First-principles data

## ordered Hf₀.₅Zr₀.₅O₂ (space group Pc), defect pair of a missing Zr atom and a missing O atom, on the O site with 1 Hf + 2 Zr neighbours at a mean 2.11 Å, net spin 0 μB at charge -2 and 1 μB at charge -3
r2SCAN results
remark: the host also self-traps holes; from an extrapolated curve; such barriers missed their lab check, and real ones can be far lower
nonradiative hole capture barrier in the Marcus approximation, charge state -3 before capture: 2.37 eV

## GaP, H interstitial, net spin 1 μB at charge 0 and 0 μB at charge -1, in a metastable form at charge 0
HISS results
remark: one charge is never the lowest (negative U); such barriers missed their lab check, and real ones can be far lower
nonradiative hole capture barrier in the Marcus approximation, charge state -1 before capture: 0.06 eV

## 4H-SiC (space group P63mc), Al on C's site, on the quasi-cubic site of C, net spin 1 μB at charge +4 and 2 μB at charge +3
HISS results
remark: it has rearranged away from the named sites; the spin is unsure; one vibration describes it poorly; an unsure charge correction; such barriers missed their lab check, and real ones can be far lower
Marcus activation energy for electron capture by the defect in charge state +4: 0.87 eV
height of the crossing point above the initial-state minimum in the configuration coordinate diagram, hole capture at q = +3: 0.14 eV
nonradiative hole capture barrier in the Marcus approximation, charge state +3 before capture: 0.03 eV